Calculated properties

PBE+D3(BJ) gives rhombohedral WSTe (R3m) a theoretical electronic band gap of 0.52 eV.